We ran DFT (PBEsol) on GeSi4 (R3m) (+1.5% axial strain in the [11-20] direction) and found that its mean ε_trans is -0.326 %.
When Cu6Hg3As4S12 (R3) (-1.5% uniaxial strain along [0001]) is calculated with DFT (PBEsol), the mean ε_trans is 0.424 %.
We ran DFT (PBEsol) on Co4GeSi3 (R3) (+0.5% axial strain in the [0001] direction) and found that its mean ε_trans is -0.141 %.
When delafossite PdCoO2 (R-3m) (-1.5% uniaxial strain along [1-100]) is calculated with DFT (PBEsol), the mean ε_trans is 0.406 %.
When magnesium cadmium zinc sulfide (MgCdZn2S4) (P3m1) (-0.75% axial strain in the [11-20] direction) is calculated with DFT (PBE), the mean ε_trans is 0.167 %.
When GaInPAs (P3m1) (-2% axial strain in the [0001] direction) is calculated with DFT (PBEsol), the mean ε_trans is 0.443 %.
We ran DFT (PBEsol) on indium aluminum oxide (InAlO3) (R3c) (+1.5% axial strain in the [1-100] direction) and found that its mean ε_trans is -0.439 %.
When tetragonal calcium titanate perovskite (-2% axial strain in the [110] direction) is calculated with DFT (r2SCAN), the mean ε_trans is 0.400 %.
We ran DFT (PBEsol) on tellurium-I (+1.2% axial strain in the [1-100] direction) and found that its mean ε_trans is -0.309 %.
When Li3ZnSn (R3m) (+1.2% uniaxial strain along [0001]) is calculated with DFT (PBE), the mean ε_trans is -0.063 %.
We ran rev-vdW-DF2 on Sn3Si3C4Ge2 (P3m1) (+0.5% axial strain in the [1-100] direction) and found that its mean ε_trans is -0.133 %.
When Cd6S2Se3Te (P31m) (-1.2% axial strain in the [0001] direction) is calculated with DFT (PBEsol), the mean ε_trans is 0.389 %.
When ZnSn3O4 (I4mm) (-2% uniaxial strain along [001]) is calculated with PBE+D3(BJ), the mean ε_trans is 0.140 %.
We ran DFT (PBE) on IrCo2 (P3m1) (-0.5% uniaxial strain along [1-100]) and found that its mean ε_trans is 0.134 %.
When strontium zirconium titanium oxide (Sr3ZrTi2O9) (P-3m1) (-3% axial strain in the [0001] direction) is calculated with DFT (LDA), the mean ε_trans is 0.867 %.
When the Pb-Bi compound Pb11Bi (Pmm2) (+0.8% axial strain in the [001] direction) is calculated with DFT (PBEsol) (remark: doubtful: the k-mesh, or the interpolation on it, may be too coarse), the mean ε_trans is -0.222 %.